First-principles data

* AgCuAl2Te4 (silver copper aluminum telluride) (I-42m, tetragonal): PBEsol+D3(BJ) calculated lowest direct bandgap 0.515 eV